First-principles data

monoclinic Fe$_{5}$Ga (C2/m, #12) | MN15-L | computed band gap 0.00 eV
monoclinic CsRbLiSb (P2$_{1}$/m, #11) | DFT-PBEsol | electron band mass 0.17 m_e
tetragonal NaCa$_{2}$SbO (P4/mmm, #123), lattice fixed to that of NaCa$_{2}$AsO | DFT-HSE06 | computed smallest direct gap 1.127 eV
LuAg2Al (Fm-3m) | r2SCAN+SOC | DOS within ~0.2 eV of E$_{F}$ 0.331 states/eV per atom | avg. Fermi velocity v$_{F}$ 7.383 10⁵ m/s
hexagonal KCaScF$_{6}$ (P$\bar{6}$, #174) | DFT-PBEsol | average volume per atom 12.1 Å³ per atom
LaAuO (P4/nmm) | HISS | Debye temperature from elastic wave velocities 193.8 K
CaYCuAg (F-43m) | DFT-PBEsol | bulk modulus B 61 GPa
rhombohedral In$_{2}$CoNiSb$_{2}$ (R3m, #160) | DFT-r2SCAN | lowest optical phonon frequency at Γ (imaginary shown as negative) 77.07 1/cm
rhombohedral ZnAlSbTe (R3m, #160), uniaxial strain ε = -2% along [1$\bar{1}$00] | DFT-r2SCAN | computed band gap 1.55 eV
rhombohedral BaSn$_{2}$N$_{2}$ (R$\bar{3}$m, #166) | DFT (LDA) (remark: without LO-TO splitting) | highest optical phonon frequency at Γ 429 1/cm
rhombohedral ordered GaP$_{0.25}$Sb$_{0.75}$ (R3m, #160) | DFT-r2SCAN | average volume per atom 26.6 Å³ per atom
Ru2GaGe (Fm-3m) | RPA@PBEsol (remark: doubtful: it includes the strain energy of another functional's geometry) | E$_{f}$ -0.31 eV/atom
tetragonal ScZr$_{3}$Sn$_{2}$ (P$\bar{4}$m2, #115) | AM05 | average volume per atom 22.3 Å³ per atom
rhombohedral Ga$_{3}$BP$_{4}$ (R3m, #160), uniaxial strain ε = -2% along [0001] | DD-r2SCANH | computed smallest direct gap 1.508 eV
orthorhombic TiNb$_{3}$B$_{4}$ (Pmm2, #25) | optB86b-vdW | DOS within ~0.2 eV of E$_{F}$ 0.283 states/eV per atom
monoclinic CoPtSe$_{4}$ (P2/m, #10), uniaxially strained by +3% along [010], zero transverse strain | DFT-HSE06 | computed band gap 0.00 eV
orthorhombic B$_{5}$N$_{3}$PAs (Imm2, #44) | DFT-r2SCAN | lowest optical phonon frequency at Γ (imaginary shown as negative) 181.3 1/cm | average κ$_{L}$ at 300 K 74.57 W/(m·K) | average κ$_{L}$ at 300 K (isotopically pure) 78.19 W/(m·K)
monoclinic Hf$_{2}$ZrS$_{2}$TeSe$_{3}$ (Cm, #8) | rMS-RPBEl (remark: doubtful: it includes the strain energy of another functional's geometry) | E$_{f}$ -1.29 eV/atom
MgGaAlSeSTe2 (P1) | DFT-PBEsol (remark: doubtful: two programs disagree under PBEsol) | electron band mass 0.22 m_e
rhombohedral Hf$_{2}$W$_{3}$Mn (R$\bar{3}$m, #166) | DFT-HSE06 | E$_{f}$ 0.18 eV/atom
Zn2SnSiBiAs3 (P1) | DFT-PBEsol | bulk modulus B 59 GPa
InAl4N2P3 (R3m), +2% biaxial strain in the (10-10) plane | r2SCAN+rVV10 | strain-induced change in total energy 8.745 meV per atom | mean in-plane stress (negative in compression) 3.974 GPa
trigonal ordered ZnS$_{0.25}$Se$_{0.25}$Te$_{0.5}$ (P3m1, #156) | Stillinger-Weber (force field) | bulk modulus B 86 GPa
tetragonal BeCuAgGeS$_{4}$ (I$\bar{4}$, #82) | DFT-PBEsol | lowest optical phonon frequency at Γ (imaginary shown as negative) 68.19 1/cm
orthorhombic Ni$_{2}$As (Immm, #71) | DFT-PBEsol | lattice constant a 3.088 Å | lattice constant b 3.849 Å | c lattice constant 6.375 Å | D$_{calc}$ 8.429 g/cm3 | mean nearest-neighbour (NN) spacing 2.352 Å
In3Ga2Al2Sb7 (R3m) | DFT-r2SCAN | computed band gap 0.26 eV
MgWRh2 (P4/mmm) | DFT-r2SCAN | C13 129.7 GPa | C33 217.7 GPa | C44 123.2 GPa | isotropically averaged Drude plasma energy 6.505 eV | in-plane Drude plasma frequency 6.288 eV | intraband plasma energy for polarisation parallel to the c axis 6.919 eV
orthorhombic Co$_{2}$C (Pnnm, #58), -0.75% biaxial strain parallel to (001) | DFT (LDA) | DOS within ~0.2 eV of E$_{F}$ 0.920 states/eV per atom
Ca4AsSeSCl (I-4m2) | WC | average volume per atom 24.4 Å³ per atom
cubic BaLaAl$_{2}$O$_{6}$ (Fm$\bar{3}$m, #225) | DFT-PBEsol | lowest optical phonon frequency at Γ (imaginary shown as negative) 78.96 1/cm
cubic Ru$_{4}$Zn$_{3}$NiP$_{4}$ (P$\bar{4}$3m, #215) | r2SCAN+rVV10 | E$_{f}$ -0.22 eV/atom
monoclinic Cu$_{2}$ZrSe$_{3}$ (C2/m, #12) | DFT-PBEsol | bulk modulus B 54 GPa